First-principles data

According to r2SCAN+rVV10 with HSE06 band edges, the PrN(100) (Fm-3m)/Bi2Se3O10(100) (C2/c) interface (remark: 4f levels left out) has a valence band lineup (PrN measured from Bi2Se3O10) of 3.71 eV.
According to r2SCAN+rVV10 with HSE06 band edges, the InSb(110) (F-43m)/RbTbSe2(10-14) (R-3m) interface (remark: 4f levels left out) has a valence band lineup (InSb measured from RbTbSe2) of 1.25 eV and a conduction band lineup (InSb measured from RbTbSe2) of -1.20 eV.
According to r2SCAN+rVV10 with HSE06 band edges, the Li2S(110) (Fm-3m)/ZnSnAs2(110) (I-42d) interface has a valence band lineup (Li2S measured from ZnSnAs2) of -2.43 eV and a conduction band lineup (Li2S measured from ZnSnAs2) of 1.25 eV.
According to r2SCAN+rVV10 with HSE06 band edges, the SnO2(100) (P42/mnm)/Cu2MgSiS4(110) (Pmn21) interface has a valence band lineup (SnO2 measured from Cu2MgSiS4) of -2.91 eV and a conduction band lineup (SnO2 measured from Cu2MgSiS4) of -3.16 eV.
According to r2SCAN+rVV10 with HSE06 band edges, the InS(010) (Pnnm)/SnSe(111) (Cmcm) interface has a valence band lineup (InS measured from SnSe) of -0.90 eV and a conduction band lineup (InS measured from SnSe) of 0.50 eV.
According to r2SCAN+rVV10 with HSE06 band edges, the AlGaN2(110) (Pmc21) [wurtzite (10-10)]/GaSe(0001) (P63/mmc) interface has a valence band lineup (AlGaN2 measured from GaSe) of -1.05 eV and a conduction band lineup (AlGaN2 measured from GaSe) of 1.55 eV.
According to r2SCAN+rVV10 with HSE06 band edges, the TbNiSb(100) (F-43m)/SrZrO3(100) (Pm-3m) interface (remark: 4f levels left out) has a valence band lineup (TbNiSb measured from SrZrO3) of 3.56 eV and a conduction band lineup (TbNiSb measured from SrZrO3) of -0.84 eV.
According to r2SCAN+rVV10 with dielectric-dependent hybrid r2SCAN band edges, the ZnS(100) (F-43m)/GaP(100) (F-43m) interface, coincidence cell 2 has a valence band lineup (ZnS measured from GaP) of -0.92 eV. In experiments on the interface of ZnS with GaP, the valence band offset is 0.83 eV (GaP's edge is the higher).
According to r2SCAN+rVV10 with HSE06 band edges, the SrTiO3(100) (Pm-3m)/CaMg2Sb2(0001) (P-3m1) interface has a valence band lineup (SrTiO3 measured from CaMg2Sb2) of -3.37 eV and a conduction band lineup (SrTiO3 measured from CaMg2Sb2) of -1.21 eV.
At the r2SCAN+rVV10 with HSE06 band edges level, the RbCl(100) (Fm-3m)/BaO2(001) (I4/mmm) interface shows a valence band lineup (RbCl measured from BaO2) of -1.60 eV and a conduction band lineup (RbCl measured from BaO2) of 0.83 eV.
At the HSE06 level, the InP(110) (F-43m)/InGaAs2(100) (P-4m2) [zincblende (110)] interface, coincidence cell 3 (remark: this method missed its lab check) shows a valence band lineup (InP measured from InGaAs2) of -0.49 eV and a conduction band lineup (InP measured from InGaAs2) of 0.31 eV.
At the r2SCAN+rVV10 with HSE06 band edges level, Fd-3m Ge(110) on R-3m Ba3V2O8(01-12) shows a valence band lineup (Ge measured from Ba3V2O8) of 4.26 eV and a conduction band lineup (Ge measured from Ba3V2O8) of -0.41 eV.
At the HSE06 level, the MgGeP2(110) (I-42d)/SiGe(110) (F-43m) interface (remark: not checked against measurements) shows a valence band lineup (MgGeP2 measured from SiGe) of -1.17 eV and a conduction band lineup (MgGeP2 measured from SiGe) of -0.12 eV.
According to r2SCAN+rVV10 with HSE06 band edges, the ZnSnP2(101) (I-42d)/CdSnP2(101) (I-42d) interface, coincidence cell 3 (remark: not checked against measurements) has a valence band lineup (ZnSnP2 measured from CdSnP2) of 0.04 eV and a conduction band lineup (ZnSnP2 measured from CdSnP2) of 0.55 eV.
According to r2SCAN+rVV10 with HSE06 band edges, the BaSiN2(010) (Cmce)/BiNbO4(010) (Pnna) interface has a valence band lineup (BaSiN2 measured from BiNbO4) of 1.97 eV and a conduction band lineup (BaSiN2 measured from BiNbO4) of 1.96 eV.
According to r2SCAN+rVV10 with HSE06 band edges, the TaRuSb(110) (F-43m)/PtO2(010) (Pnnm) interface has a valence band lineup (TaRuSb measured from PtO2) of 0.93 eV and a conduction band lineup (TaRuSb measured from PtO2) of 0.06 eV.
At the r2SCAN+rVV10 level, I-42d CuInSe2(101) on I-42d CdSiAs2(101) (remark: this method missed its lab check) shows a valence band lineup (CuInSe2 measured from CdSiAs2) of -0.06 eV and a conduction band lineup (CuInSe2 measured from CdSiAs2) of -1.15 eV.
At the r2SCAN+rVV10 with HSE06 band edges level, P-4m2 Ga2AsP(100) [zincblende (110)] on I-42d CuAlSe2(110) (remark: not checked against measurements) shows a valence band lineup (Ga2AsP measured from CuAlSe2) of 0.50 eV and a conduction band lineup (Ga2AsP measured from CuAlSe2) of -0.05 eV.
At the r2SCAN+rVV10 with HSE06 band edges level, the SiC(110) (F-43m)/BeO(11-20) (P63mc) interface shows a valence band lineup (SiC measured from BeO) of 3.23 eV and a conduction band lineup (SiC measured from BeO) of -4.14 eV.
According to r2SCAN+rVV10 with HSE06 band edges, the LaP(100) (Fm-3m)/TiCoSb(100) (F-43m) interface has a valence band lineup (LaP measured from TiCoSb) of 0.34 eV and a conduction band lineup (LaP measured from TiCoSb) of -0.98 eV.
At the r2SCAN+rVV10 with HSE06 band edges level, the CuInS2(103) (I-42d)/Cs2S(100) (Pnma) interface shows a valence band lineup (CuInS2 measured from Cs2S) of 0.02 eV and a conduction band lineup (CuInS2 measured from Cs2S) of -2.01 eV.
At the r2SCAN+rVV10 with HSE06 band edges level, the AlInAs2(112) (P-4m2) [zincblende (110)]/Au2O3(110) (Fdd2) interface shows a valence band lineup (AlInAs2 measured from Au2O3) of 0.93 eV and a conduction band lineup (AlInAs2 measured from Au2O3) of -0.17 eV.
At the r2SCAN+rVV10 level, the ZnSnP2(100) (I-42d)/AlAs(100) (F-43m) interface, coincidence cell 2 (remark: not checked against measurements) shows a valence band lineup (ZnSnP2 measured from AlAs) of 0.26 eV and a conduction band lineup (ZnSnP2 measured from AlAs) of -0.13 eV.
At the r2SCAN+rVV10 with HSE06 band edges level, the Rb2Se(111) (Fm-3m)/GaSe(0001) (P-6m2) interface shows a valence band lineup (Rb2Se measured from GaSe) of 1.09 eV and a conduction band lineup (Rb2Se measured from GaSe) of 1.94 eV.